According to r²SCAN, NbOsB [Pbam] has a N(E_F) including spin-orbit coupling of 0.34 per eV per atom and an atomisation energy per atom including spin-orbit effects of 7.36 eV/atom.
At the r²SCAN level, La₃ZnGa₃Ge₂ [P6̄2m, No. 189] shows a bulk modulus B_0 of 69 GPa.
At the r²SCAN level, MgCu3Ga3 [R-3] shows an imaginary dielectric function ε_2 (interband only) at 3 eV of 22 and an imaginary dielectric function ε_2 (interband only) at 5 eV of 6.0.
According to r²SCAN, BaMnPuO6 [P-31c] has a ΔH_f of -2.61 eV/atom.